Calculated properties

r2SCAN run on Hg2Zn2S3Se (Pm), Te_S (site 2 of 3), substitution level 1/12 finished: lattice parameter along the a axis = 7.047 Å, length of lattice vector b = 4.071 Å, c-axis length = 7.081 Å, ⟨d⟩ from the doped site to its 4 NNs = 2.668 Å, atomic volume change ΔΩ/Ω0 = 2.254 %
r2SCAN run on BeCd3Te4 (P-43m), Au_Be, substitution level 1/4 finished: lattice parameter along the a axis = 6.363 Å, ⟨d⟩ from the doped site to its 4 NNs = 2.732 Å, atomic volume change ΔΩ/Ω0 = 1.598 %
r2SCAN run on Ca3Cu2Zn2Sb4 (P-3m1) finished: lattice parameter along the a axis = 4.441 Å, c-axis length = 15.65 Å
r2SCAN run on Cs2PdTe2 (Pbam) finished: lattice parameter along the a axis = 7.002 Å, length of lattice vector b = 13.43 Å, c-axis length = 4.098 Å
r2SCAN run on La2Rh2In3 (C2/m) finished: lattice parameter along the a axis = 10.30 Å, length of lattice vector b = 4.506 Å, c-axis length = 7.673 Å, calculated density = 8.377 g/cm³, mean nearest-neighbor separation = 2.802 Å, angle between the a and c axes of the conventional cell = 112.9 deg
r2SCAN run on In3AlAs3Sb (Pmm2), S_Sb, substitution level 1/4 finished: lattice parameter along the a axis = 4.303 Å, length of lattice vector b = 8.571 Å, c-axis length = 6.140 Å, ⟨d⟩ from the doped site to its 4 NNs = 2.600 Å, atomic volume change ΔΩ/Ω0 = -1.008 %
PBEsol run on Pd2InSb (P2_1/c) finished: lattice parameter along the a axis = 7.931 Å, length of lattice vector b = 6.239 Å, c-axis length = 6.144 Å, calculated density = 9.820 g/cm³, mean nearest-neighbor separation = 2.656 Å, angle between the a and c axes of the conventional cell = 90.11 deg
r2SCAN run on NiSn2 (I4/mcm) finished: lattice parameter along the a axis = 6.390 Å, c-axis length = 5.530 Å, calculated density = 8.712 g/cm³, mean nearest-neighbor separation = 2.752 Å, mean Ni–neighbor distance (10 nearest neighbors) = 2.755 Å
r2SCAN+D3(BJ) run on ThSe2Cl2 (C2/m) finished: lattice parameter along the a axis = 6.944 Å, length of lattice vector b = 13.35 Å, c-axis length = 6.831 Å, calculated density = 5.171 g/cm³, mean nearest-neighbor separation = 2.615 Å, angle between the a and c axes of the conventional cell = 110.8 deg
r2SCAN run on V5W4 (P-3m1), Nb substituting for W (next to 8 V), 1 in 16 finished: lattice parameter along the a axis = 4.327 Å, c-axis length = 7.988 Å, ⟨d⟩ from the doped site to its 8 NNs = 2.682 Å, atomic volume change ΔΩ/Ω0 = 0.429 %
r2SCAN run on Ta3RhCo8 (P2/m), Sc_Ta (next to 12 Co), substitution level 1/6 finished: lattice parameter along the a axis = 5.152 Å, length of lattice vector b = 3.640 Å, c-axis length = 8.130 Å, ⟨d⟩ from the doped site to its 12 NNs = 2.588 Å, atomic volume change ΔΩ/Ω0 = 0.509 %
r2SCAN run on WV2O6 (P42/mnm), P substituting for O (site 1 of 2), 1 in 24 finished: lattice parameter along the a axis = 4.712 Å, c-axis length = 8.841 Å, ⟨d⟩ from the doped site to its 3 NNs = 2.236 Å, atomic volume change ΔΩ/Ω0 = 3.655 %